HSE06 gives P on Si's site next to interstitial F in 4H-SiC (space group P63mc) (in its lowest form at each charge) (remark: the pair may not be bound; its two charges lie on unlike sites or axes; not checked against measurements) an E(2+/0) - E_VBM of 0.55 eV, a d(E_T − E_V)/dp, +2/0 level of -5 meV/GPa and a d[E_C − ε(+2/0)]/dP of 7 meV/GPa.

HSE06 on r²SCAN geometries gives a Ga atom (bonded to 4 O; 2.70 Å from the defect) at interstitial H (charge +1; as a hydroxyl; nearest metals In at 2.7 Å, Ga at 2.7 Å, In at 2.8 Å, In at 2.8 Å and Ga at 3.2 Å) in amorphous In-Ga-Zn-O (In:Ga:Zn = 4:2:3) (remark: such values missed their lab check; a learned potential made the glass) a ⁷¹Ga quadrupole coupling constant (C_Q) of 10.2 MHz.

r²SCAN-D4/SMD//B3LYP-D4 with no outer waters gives the reaction [NbO(NH3)(OH)3(H2O)] (distorted octahedral, S = 0) → [NbO(NH3)(OH)3] (trigonal bipyramidal, S = 0) in water (mass-balanced with liquid-phase water) (remark: not checked against measurements) a standard Gibbs free energy change at 25 °C of 1.6 kJ/mol.

unimolecular rate theory on r²SCAN-D4//PBE0-D3(BJ) gives gaseous Ir(MeCp)(cod) (10 Pa in 100 Pa of N2, cod: 1,5-cyclooctadiene) (remark: the same calculation in ωB97M-V missed its lab check on main-group rates; faster routes may be missing) a log10(k_tot/s⁻¹) for one-step unimolecular decomposition at 100 °C of -28.9, a log10(k_tot/s⁻¹) for one-step unimolecular decomposition at 200 °C of -20.0, a log10(k_tot/s⁻¹) for one-step unimolecular decomposition at 300 °C of -14.2, a log10(k_tot/s⁻¹) for one-step unimolecular decomposition at 400 °C of -10.0 and a temperature at which the total single-step unimolecular decomposition rate constant reaches 0.01 s⁻¹ of 690 °C.

ωB97X-D3(BJ) predicts that gaseous PdOF⁻ (triplet, anion of: fluorooxopalladium) has a d(Pd–O) of 1.782 Å, a d(Pd–F) of 1.978 Å and a F-Pd-O bond angle of 180 °.

HSE06 (partly with r²SCAN force constants) + T-matrix and Boltzmann transport predicts that As on In's site in wurtzite InN (space group P63mc) (charge +2, no free-carrier scattering, 1e20 defects/cm³, averaged over directions) (remark: the same calculation in r2SCAN missed its lab check on dopants that give free carriers; the defect's scattering is probably a little low) has a phonon heat conductivity at a temperature of 200 K of 104 W m⁻¹ K⁻¹, a phonon heat conductivity at a temperature of 400 K of 52.8 W m⁻¹ K⁻¹ and a phonon heat conductivity at a temperature of 600 K of 36.2 W m⁻¹ K⁻¹.

r²SCAN+rVV10 gives EtSH adsorbed on hydroxylated monoclinic ZrO2(-111), with 4.5 bridging OH per nm² (molecular adsorption, coverage 0.75 nm⁻²) (remark: at best metastable, as a reacted form is lower in r2SCAN+rVV10) a Bader charge on the adsorbate (net, positive for electron loss) of 0.03 e and a vacuum level shift upon adsorption of -0.25 eV.

LAK on r²SCAN geometries predicts that a Ga atom (neighbours O at 1.84, 1.87 and 1.92 Å; nearest metal Ga at 2.98 Å; 1.61 Å from the defect) with the most spin in its sphere at an O vacancy (charge +1; the missing O was bonded to 2 Ga and 1 Zn; nearest metals Ga at 1.6 Å, Zn at 2.0 Å, Ga at 2.5 Å, Ga at 2.8 Å and Ga at 3.2 Å) in gallium zinc oxide (amorphous, 5 Ga per 1 Zn) (remark: not checked against measurements; a learned potential made the glass; the isotropic part lacks core polarization; this form is never the stable one in HSE06) has an A_iso(⁶⁹Ga) of 3075 MHz, a smallest-magnitude principal value of the ⁶⁹Ga hyperfine tensor of 2992 MHz, a principal ⁶⁹Ga hyperfine coupling constant of intermediate magnitude of 2994 MHz and a principal ⁶⁹Ga hyperfine coupling constant of largest magnitude of 3241 MHz.

scalar-relativistic PBE0 predicts that an isolated pair of neutral Be and Sc atoms (lowest electronic state found, relative to the separate atoms) (remark: not checked against measurements) has an energy relative to the separated atoms at R = 2.2 Å of -0.289 eV.

r²SCAN+rVV10 predicts that wurtzite AlN with 4.17% B on the cation sublattice (single-domain (0001) epitaxial film, 0% biaxial strain, alloy modeled by one Al46B2N48 SQS) (remark: not checked against measurements) has a C11 of 415 GPa, a C12 of 142 GPa, a C13 of 110 GPa, a C33 of 392 GPa and a C44 of 125 GPa.

transition-state theory on optB88-vdW//r²SCAN+rVV10 (no better than guessing on published processes) predicts that the initial uptake of GeCl4 with no inhibitor on bare Si(100), with buckled dimers (p(2×2)) versus methylated amorphous SiO2 (a model of SiOCH), with 2.8 Si-CH3 and 1.4 OH per nm² (precursor at 10 Pa) (remark: r2SCAN+rVV10 missed its lab check on sticking probabilities; first steps on ideal surfaces, not a film's selectivity; one patch of a glass that a learned potential made; the slab may have a lower form; this approach missed its lab check on selectivity; uptake on bare Si may be too low) has a log₁₀ of the uptake rate on bare Si relative to that on SiOCH (T = 400 °C) of 7.3, a log₁₀ of the uptake rate on bare Si relative to that on SiOCH (T = 500 °C) of 6.5 and a log₁₀ of the uptake rate on bare Si relative to that on SiOCH (T = 600 °C) of 5.9.

optB88-vdW//rev-vdW-DF2 gives the dissociation step O2(a) → 2 O(a) over Ir(111) with an acac surface density of 3.1 nm⁻² (1.61 nm² cell, acac: acetylacetonate) (remark: not checked against measurements; the layer rearranges into a lower form than its reference; an adsorbed state may be short-lived; the layer has a lower arrangement that the search missed; the search may have missed a lower arrangement of the layer) a reaction energy with each species adsorbed separately of -2.23 eV.

a mean-field microkinetic model on RPBE//rev-vdW-DF2 (worse than guessing on published processes) predicts that a thermal ALD NiAl film deposited by pulsing Ni(Me-amd)2 first, AlI3 second and H2 third onto NiAl(110) terminated by both Al and Ni (doses: 10 Pa for 2 s then 100 Pa for 10 s then 100 Pa for 10 s, with 5 s purges, Me-amd: N,N'-dimethylacetamidinate) (remark: this model missed its lab check; growth from the precursor alone may be false; the precursor already loosens a ligand as it lands; the model has no sink for the precursor's carbon, so any that stays limits growth; unlimited, CVD-like growth from an endless supply of gas, off the film's composition, with solid C favoured; not yet steady) has a net Al gain per ALD cycle at a substrate temperature of 200 °C of 0.00 atoms/nm² and a net Ni gain per ALD cycle at a substrate temperature of 200 °C of 0.69 atoms/nm².

transition-state theory on r²SCAN+rVV10 predicts that the reaction OH* + MeSH → SMe* + H2O (MeSH = methanethiol) on a-HfO2 with a surface OH coverage of 6.7 per nm² (1.19 nm² supercell, gas pressure 10 Pa) (remark: this method missed its lab check on sticking probabilities; an unconfirmed saddle; one patch of a glass that a learned potential made; the saddle may be that of another motion; with estimated vibrations) has an Arrhenius activation energy E_a with the adsorbed state as initial state, T = 250 °C of 0.40 eV, a lg(A/s⁻¹) for the forward reaction of the adsorbed reactant, T = 250 °C of 13.5, a log k (base 10, k in s⁻¹) for the surface reaction from the adsorbed state at 250 °C of 9.6 and a log10 of the reactive sticking probability at 250 °C of -2.2.

RPBE//rev-vdW-DF2 predicts that the (CH3)2NNH2 adsorbate on Ru(0001) precovered with ethylcyclopentadienyl at an areal density of 1.9 nm⁻² (surface cell area 1.59 nm²) (remark: the same calculation in rev-vdW-DF2 missed its lab check on clean surfaces; the clean surface's cell may differ in width) has a shift in adsorption energy vs. the clean surface (positive if weaker) of 0.81 eV.

LC-ωPBE-D3(BJ)/SMD//B3LYP-D4 predicts that the aqueous cleavage of the Si-N bond of SiCl(OH)2-NHSiH3 (a cluster model of nitride with leftover Cl) by acid hydrolysis with H3O⁺ (microsolvated by 3 extra waters, 1 mol/L etchant, associative route) (remark: this method missed its lab check) has a G(reactant complex) − G(separated reactants) at 25 °C of 35.7 kJ/mol, a G(TS1) − G(separated reactants) for Si–O formation at 25 °C of 57.4 kJ/mol, a Gibbs free energy of the first intermediate (adduct) relative to the separated reactants at 25 °C of 34.1 kJ/mol, a G(TS2) − G(separated reactants) for H transfer at 25 °C of 36.5 kJ/mol, a relative Gibbs energy of the adduct INT2 (25 °C, separated reactants as zero) of 12.1 kJ/mol and a ΔG(TS3, Si–N cleavage) vs. separated reactants at 25 °C of 44.2 kJ/mol.

HSE06 on r²SCAN geometries predicts that InP (F-43m) with Se replacing 3.7% of the P atoms (7.3×10²⁰ cm⁻³) (periodically arranged neutral impurities, cell dimensions from r2SCAN+rVV10 for the undoped crystal, no spin-orbit interaction) (remark: not checked against measurements; the sampled k-points may miss some valleys) has an ε_F − ε_c for the undoped host with a jellium background at matched electron concentration of 1.020 eV.

HSE06 on r²SCAN geometries gives a Zn atom (neighbours O at 1.93, 1.99 and 2.04 Å; H at 1.76 Å; nearest metal Zn at 3.02 Å; 1.76 Å from the defect) at an O vacancy holding two H (charge +2; as one H on metal and a hydroxyl; the missing O was bonded to 1 In, 1 Ga and 1 Zn; nearest metals Zn at 1.9 Å, In at 2.1 Å, Ga at 2.7 Å, Zn at 3.4 Å and Zn at 3.4 Å) in a-InGaZnO4 at a low density of 5.53 g/cm³ (remark: such values missed their lab check; a learned potential made the glass) a ⁶⁷Zn NMR quadrupolar coupling parameter C_Q of -20.3 MHz and an asymmetry parameter of the nuclear quadrupole interaction of 0.42.

rev-vdW-DF2 gives the reaction Ni(iPr-dad)2* + O* → Ni(CH3CH(CH3)NCHCHNC(CH3)CH3)(iPr-dad)* + OH* on Ni(111) (iPr-dad: 1,4-diisopropyl-1,4-diazabutadiene) (remark: this method puts whole depositions too far uphill) a reaction energy with each species adsorbed separately of -1.17 eV.

PBE0-D3(BJ)/SMD//B3LYP-D4 gives the aqueous cleavage of the Si-H bond of Si(SiH3)(NH2)(OH)-H (a cluster model of silicon with nitrogen) by F⁻ (1 M etchant, 3 more waters treated explicitly, associative channel, distinct from the lowest-lying path found) (remark: this method missed its lab check) a Gibbs energy of activation at 25 °C taken as the largest increase from the reactants or any preceding minimum of 77.3 kJ/mol.

r²SCAN+rVV10 gives polar orthorhombic Hf0.5Zr0.5O2 (space group 29) with cation-site Sc at 6.25% and compensating O vacancies on 1.56% of the O sublattice ((001) film, +3% biaxial strain, one Hf15Zr15Sc2O63 SQS, lowest-barrier unconstrained switching path found, 32 f.u.) (remark: not checked against measurements; the path passes a structure below both polar states; its saddle is one of uniform reversal) a ferroelectric switching barrier of 5.3 meV per formula unit.

PBEsol on r²SCAN+rVV10 geometries predicts that Er in place of Hf at the 180° domain wall on (010) in polar orthorhombic (Pca21) Hf0.5Zr0.5O2 (with the tetragonal pattern reversed and the polar layers in register, which is locally Pbca, cations ordered in planes that alternate along c, charge -1, defect at (0, 0, 0) of the non-polar parent's cell, one defect per 53 Å² of wall, wall moving with oxygen crossing the cation plane) (remark: not checked against measurements) has a DW migration barrier, defect-free, same wall area of 0.729 eV.

HSE06 predicts that a Si dangling bond (backed by three Si, a centre of the Pb family) near the interface of Si(110)/SiO2/HfO2 system (0.9 Å from the bottom SiO2/Si(110) interface (interface 4), on the Si side) (remark: one site in one model; this method missed its lab check) has an isotropic 29Si hyperfine parameter at the most spin-polarized atom in charge state 0 of -231.4 MHz.

r²SCAN on r²SCAN+rVV10 geometries predicts that tetragonal BaTiO3, 180° DW, (100) wall plane, V_Ba at the wall (film lattice parameters a and b pinned to SrTiO3, defect charge -2, on site (0, 0, 0) of the non-polar prototype cell, one defect in every 65 Å² of wall plane, wall held planar throughout its motion) (remark: not checked against measurements) has a DW migration barrier, defect-free, same wall area of 0.312 eV.

RPBE//rev-vdW-DF2 predicts that intermetallic Zr5Al3 (space group I4/mcm, #140) (remark: not checked against measurements) has a harmonic ΔG of formation at 200 °C of -0.364 eV atom⁻¹, a harmonic ΔG of formation at 300 °C of -0.361 eV atom⁻¹ and a harmonic ΔG of formation at 400 °C of -0.358 eV atom⁻¹.

r²SCAN-D4//PBE0-D3(BJ) predicts that the gas-phase reaction Hf(CF3)(NMe2)3 → Hf(NMe2)3 + CF3 (remark: not checked against measurements) has an enthalpy of bond dissociation at 298 K of 333.6 kJ/mol.

HSE06 gives B replacing Si (BSi) in β-silicon nitride (space group P6_3/m, #176) (remark: not checked against measurements) a ZPL energy for electron capture by the 0 charge state of 4.96 eV, a relaxation energy for electron capture in charge state 0 of 0.89 eV, an average phonon energy ⟨ħω⟩ for electron trapping at a defect of charge 0 of 93 meV, a Huang–Rhys factor (lower bound) for electron capture in the 0 charge state of 9.6, a classical energy barrier to non-radiative electron capture by the defect in charge state 0 of 4.62 eV and an emission peak energy for radiative electron capture in charge state 0 of 4.07 eV.

PBEsol predicts that pseudomorphic Zn on Au(100) (remark: the same calculation in r2SCAN+rVV10 missed its lab check on wetting) has a layer 1 addition energy per atom, relative to the equilibrium bulk metal (negative: wets) of -0.16 eV, a per-atom energy of added monolayer 2 with the unstrained bulk metal as zero of -0.05 eV, a per-atom energy of added monolayer 3 with the unstrained bulk metal as zero of 0.04 eV, a γ(1 ML/substrate) − γ(bare substrate), with μ_metal = E_bulk of -0.30 J/m^2, a per-atom atomization energy of the first adsorbed monolayer, to free atoms and the bare substrate of 1.74 eV and a subsurface burial energy of the first monolayer, per atom (negative if burial is favored) of -0.49 eV.

scalar-relativistic CCSD(T) gives a two-atom system of uncharged Sn and Au in free space (classical trajectories on the repulsive branch of the lowest potential curve found, at the stated c.m. energy) (remark: not checked against measurements) a diffusion cross section at 100 eV of 5.77 Å² and a diffusion cross section at 300 eV of 3.83 Å².

transition-state theory on r²SCAN-D4//PBE0-D3(BJ) predicts that the gas-phase reaction Rh(Me-amd)(C2H4)2 + H2 → RhH(C2H4)2 + HMe-amd (Me-amd: N,N'-dimethylacetamidinato) (remark: not checked against measurements; the saddle lies below the separated products; oxidative addition wasn't searched) has a log10(k′/s⁻¹), with k′ the pseudo-first-order rate constant at 100 Pa co-reactant and 200 °C of -3.9, a log10(k′/s⁻¹), with k′ the pseudo-first-order rate constant at 100 Pa co-reactant and 300 °C of -2.7 and a log10(k′/s⁻¹), with k′ the pseudo-first-order rate constant at 100 Pa co-reactant and 400 °C of -1.9.

HSE06 (partly with r²SCAN force constants) + T-matrix and Boltzmann transport gives Ga replacing Ge (GaGe) in zinc-blende GeSi (space group F-43m, #216) (ordered host, 1×10²⁰ defects per cm³ in charge state -1, excluding free-carrier scattering) (remark: the same calculation in r2SCAN missed its lab check on dopants that give free carriers; the real, disordered material conducts heat much less well) a suppression of the phonon thermal conductivity at 300 K of 12 % and an additional thermal resistivity at 300 K of 1.0 m K/kW.

ωB97M-V//ωB97X-D3(BJ) gives gaseous Bi(SH)2 (name: bis(sulfanyl)bismuth) a contribution of bismuth 6p atomic orbitals to the molecular orbital holding the excess electron in the relaxed anion of 94 % and an rms radius of the anion orbital holding the extra electron after geometry relaxation of 2.0 Å.